First-principles data

A B atom (in BCl2; bonded to 2 Cl, and to F of the surface) of reacted BCl3 (split into BCl2F (with F from the slab, with no bond to the surface) and Cl (on Al)) on AlN(10-10), with one F on each top Al and one H on each top N (coverage 1.08 per nm²) was studied in r2SCAN+rVV10 (remark: other products may be lower), where its shortest bond length B-Cl equals 1.73 Å, its longest bond length B-Cl equals 1.75 Å, its bond length B-F (to the surface) equals 1.33 Å and its height above the adsorbate-free surface's top heavy atom equals 1.9 Å.